Simulation summary

Calculations on Pd14InTe (P4/mmm, No. 123) with DFT-r2SCAN yield an electronic density of states N(EF) with SO coupling of 0.87 per eV per atom. Calculations on FePt3 (Pmmn) with DFT-r2SCAN yield an electronic density of states N(EF) with SO coupling of 0.70 per eV per atom and a cohesive energy including spin-orbit coupling of 5.23 eV per atom.